[PET-OMat-S (machine-learned potential)] Ca3Ag2In in P4/mmm: c44 = 22.85 GPa, Poisson's ratio (Hill) = 0.281, polycrystalline longitudinal elastic wave velocity v_l = 3.576 km s⁻¹, polycrystalline transverse sound velocity = 1.972 km s⁻¹, Debye temperature from elastic wave velocities = 218.8 K
[PET-OMat-S (machine-learned potential)] V2CSb in P63/mmc, lattice parameters set to Ti2CSb values: c44 = 6.37 GPa, Poisson's ratio (Hill) = 0.365